Computed values

We ran DFT (r2SCAN) on Al4GaInP2As4 [Cm] (under biaxial strain of +3% in the (100) plane, other dimensions fixed) and found that its static k value is 11.7.
When HfBaAs2 [R-3m] is calculated with PET-OMat-S (machine-learned potential), the compression modulus is 65 GPa.
We ran mBEEF on Cu2CrScO4 [P2/m] (on the lattice of Cu2CrGaO4) and found that its largest single-site spin moment (m_max) is 2.882 Bohr magnetons.
We ran SevenNet-0 (machine-learned potential) on Bi2Mn2Sr [P-3m1] (with the lattice vectors of CaMn2Bi2) and found that its lowest zone-center optical phonon frequency (negative if imaginary) is 29.07 cm-1.
We ran r2SCAN-L on In4Cu2Ni [R-3m] and found that its volume is 19.7 Å³ per atom.
When ZrPdGa [Cm] is calculated with DFT (r2SCAN), the volume is 17.1 Å³ per atom.
We ran hybrid DFT (HSE06) on RuGe [P6/mmm] and found that its lowest zone-center optical phonon frequency (negative if imaginary) is -177.8 cm-1.
We ran hybrid DFT (HSE06) on aluminum tetraoxycarbide [Cmc2_1] (-1% strain applied along the [010] axis) and found that its theoretical band-gap energy is 5.19 eV.
We ran hybrid DFT (HSE06) on TiCrNaS4 [Cm] (P = 10 GPa) (remark: without LO-TO splitting) and found that its highest-frequency Γ mode without LO–TO splitting is 446 cm-1.
We ran AM05 on Mg2SiGeSb4 [I-4] (remark: without LO-TO splitting) and found that its highest-frequency Γ mode without LO–TO splitting is 329 cm-1.
We ran DFT (PBEsol) on CuInSe2 [R-3m] (with the lattice vectors of YCuSe2) and found that its density of electronic states g(E) within roughly 0.2 eV on either side of the Fermi level is 0.149 states/eV per atom and its mean Fermi velocity ⟨vF⟩ is 2.647 10⁵ m/s.
When Ca4Se2BrCl3 [Cm] is calculated with hybrid DFT (HSE06), the theoretical band-gap energy is 4.37 eV.
We ran optB88-vdW on Rb6H4IBr [C2/m] (remark: doubtful) and found that its directional harmonic mean hole mass ⟨1/mh*⟩⁻¹ is 1.931 m_e.
We ran MACE-MPA-0+D3(BJ) (machine-learned potential) on HfBr4 [P2/c] and found that its volume is 31.9 Å³ per atom.
When β-Ge3N4 [P63/m] (+3.6% shear strain between [1-100] and [11-20]) is calculated with DFT (PBEsol), the strain energy is 3.532 meV atom⁻¹ and the shear component of the stress tensor is 2.548 GPa.
When LiCa4P3N6 [Im-3m] is calculated with SevenNet-0 (machine-learned potential), the volume is 14.0 Å³ per atom.
When MgSr2Al7 [P-4m2] is calculated with PET-OMat-S (machine-learned potential), the heat of formation is -0.22 eV per atom.
When Au2TlSb [R-3m] is calculated with BEEF-vdW, the volume is 26.8 Å³ per atom.
When Ti2ZrHfS8 [P3m1] ([11-20] axis strained by -3%, remaining dimensions unchanged) is calculated with HSE06+D3(BJ), the theoretical band-gap energy is 0.80 eV.
We ran DFT (PBEsol) on Hf4SiP [I422] and found that its heat of formation is -0.95 eV per atom.
When Ar [P63/mmc] (at 3 GPa) is calculated with HSE12s, the theoretical band-gap energy is 10.98 eV. In experiments on Ar (solid) at ambient pressure, the band gap is 14.2 eV (direct).
When InPS3 [Immm] is calculated with vdW-DF3-opt1, the volume is 22.8 Å³ per atom.
We ran PET-OMAD-S (machine-learned potential) on GeSiC2 [R3m] (+0.5% strain applied along the [0001] axis) and found that its average lattice thermal conductivity at 300 K is 176.0 W/m·K, its 300 K lattice thermal conductivity (LTC) transverse to the c axis is 203.1 W/m·K, its c-axis lattice thermal conductivity at 300 K is 121.8 W/m·K and its κl,avg (300 K, no isotope scattering) is 233.2 W/m·K.
When InAu3 [Pmm2] (with the lattice vectors of Au3Ag) is calculated with DFT (LDA), the theoretical band-gap energy is 0.00 eV.
We ran DFT (r2SCAN) on SnGe4Se2Te3 [Cm] and found that its compression modulus is 31 GPa.
When Ta4CP2N [P-3m1] is calculated with vdW-DF3-opt2, the volume is 13.3 Å³ per atom.
We ran DFT (r2SCAN) on In5Cl2Br3 [C2/m] and found that its heat of formation is -0.84 eV per atom.
We ran rMS-RPBEl on LiHfNO [P-6m2] and found that its volume is 12.0 Å³ per atom.
We ran DFT (r2SCAN) on ZnMg3STe3 [R3m] and found that its directional harmonic mean hole mass ⟨1/mh*⟩⁻¹ is 0.394 m_e.
When AgGaTeS [I212121] is calculated with hybrid DFT (HSE06), the mass per unit volume is 5.375 g/cc, the nearest-neighbor distance averaged over all atoms is 2.473 angstrom, the a-axis length is 5.919 angstrom, the lattice parameter b is 6.291 angstrom, the unit cell dimension c is 11.19 angstrom and the mean bond length at the S site for 4-fold coordination is 2.484 angstrom.
We ran hybrid DFT (HSE06) on MoLiRb2F6 [Fm-3m] and found that its volume is 14.8 Å³ per atom.
We ran WC on WNi2 [Immm] (+2% biaxial strain in the (001) plane) and found that its density of electronic states g(E) within roughly 0.2 eV on either side of the Fermi level is 0.626 states/eV per atom and its mean Fermi velocity ⟨vF⟩ is 4.159 10⁵ m/s.